DFT results

[DFT (PBEsol)] Fe3CoB2 [Fmm2, orthorhombic]: formation energy per atom = -0.4 eV per atom
[SCAN] TaAu [P4/nmm, tetragonal] (remark: doubtful: it includes the strain energy of another functional's geometry): formation energy per atom = -0.2 eV per atom
[hybrid DFT (HSE06)] SrCaLi2Sn2 [P-3m1]: formation energy per atom = -0.5 eV per atom
[r²SCAN+D3(BJ)-ATM] La2OS2 [Ibam, orthorhombic]: formation energy per atom = -3.0 eV per atom
[hybrid DFT (HSE06)] EuC2 [I4/mmm]: formation energy per atom = -0.1 eV per atom; vs measured: EuC2 (phase not stated): formation enthalpy -15 kcal/mol (298 K)
[BEEF-vdW] HfZr3Zn2N2 [Cm] (remark: doubtful: it includes the strain energy of another functional's geometry): formation energy per atom = -0.9 eV per atom
[DFT (PBEsol)] ScPtIn [P-62m, hexagonal]: formation energy per atom = -0.9 eV per atom
[DFT (PBEsol)] Cd2ZnSe3 [Cc]: formation energy per atom = -0.6 eV per atom
[rMS-RPBEl] Li2HgSiSe4 [I-42m, tetragonal]: formation energy per atom = -0.7 eV per atom
[MACE-MPA-0 (machine-learned potential)] TaIrAuNi [I-4m2]: formation energy per atom = -0.3 eV per atom
[PET-OMat-S (machine-learned potential)] LaCuSnS3 [Ama2, orthorhombic]: formation energy per atom = -1.1 eV per atom
[hybrid DFT (HSE06)] In5N2As3 [Imm2, orthorhombic]: formation energy per atom = 0.0 eV per atom
[rMS-RPBEl] SrFeCoP2 [I-4m2]: formation energy per atom = -0.8 eV per atom
[optB88-vdW] Li3MoS3F3 [R3]: formation energy per atom = -2.0 eV per atom
[optB88-vdW] MoPd2 [I4/mmm, tetragonal] (remark: doubtful: it includes the strain energy of another functional's geometry): formation energy per atom = 0.1 eV per atom
[DFT (PBEsol)] GaAl2P2As [Imm2, orthorhombic]: formation energy per atom = -0.5 eV per atom
[DFT (r2SCAN)] TaRuNiCu [I-4m2, tetragonal]: formation energy per atom = -0.2 eV per atom
[PBEsol+D3] Ba3NF3 [P21/m]: formation energy per atom = -2.9 eV per atom
[DFT (PBEsol)] SrCaMgAsSb [Cmc21]: formation energy per atom = -1.0 eV per atom
[DFT-LDA] Ti3RuCN [Imm2, orthorhombic] (remark: doubtful: it includes the strain energy of another functional's geometry): formation energy per atom = -0.9 eV per atom
[r²SCAN+D4] zinc gallium oxide [Imma, orthorhombic]: formation energy per atom = -2.0 eV per atom
[hybrid DFT (HSE06)] ordered Hf0.5Ti0.5NbN [Pm, monoclinic]: formation energy per atom = -1.2 eV per atom
[DFT-LDA] ZrTaC2 [P4mm, tetragonal] (remark: doubtful: it includes the strain energy of another functional's geometry): formation energy per atom = -0.8 eV per atom
[rVV10] lanthanum yttriate [R-3, rhombohedral] (remark: doubtful: it includes the strain energy of another functional's geometry): formation energy per atom = -3.7 eV per atom
[PET-OMAD-S+D3(BJ) (machine-learned potential)] PdPtSn2S8 [P-1, triclinic]: formation energy per atom = -0.5 eV per atom
[DFT-LDA] SrSn2Te3 [P-3m1, trigonal]: formation energy per atom = -0.7 eV per atom
[hybrid DFT (HSE06)] Fe9Zn2Cd [Cmmm, orthorhombic] (remark: doubtful: it includes the strain energy of another functional's geometry): formation energy per atom = 0.3 eV per atom
[DFT-LDA] Zr3Ga [P63/mmc, hexagonal]: formation energy per atom = -0.4 eV per atom
[DFT (r2SCAN)] ordered Sn0.5Si0.5HfO4 [C2/m, monoclinic]: formation energy per atom = -3.1 eV per atom
[AM05] YRu2GeP [I4mm]: formation energy per atom = -0.9 eV per atom
[DFT-LDA] CaMgC3 [Pmn21, orthorhombic] (remark: doubtful: the cell isn't fully relaxed): formation energy per atom = 0.2 eV per atom
[mBEEF] ordered K0.25Na0.25Li0.5BeSb0.5P0.5 [Cm, monoclinic] (remark: doubtful: it includes the strain energy of another functional's geometry): formation energy per atom = -0.4 eV per atom